Compound & System & Theory & Remark & Length of the breaking Rh-O bond in the transition state [Å] & ν$_{imag}$ of the transition state (magnitude, slab frozen) [1/cm] & q$_{ads}$(TS), net Bader charge [e] & ΔE$_{ZPE}$‡ for the forward reaction [eV] \\
\hline
reaction Rh(acac)(cod)* → Rh(cod)* + acac* on Rh(111) precovered with 2.5 CH3 per nm² & 1.57 nm² cell, acac: acetylacetonate, cod: 1,5-cyclooctadiene & rev-vdW-DF2 & the layer rearranges into a higher form than its reference, and a lower one may exist; the search may have missed a lower arrangement of the layer; DFT didn't follow the whole path & 2.42 & 58 & -0.40 & -0.04 \\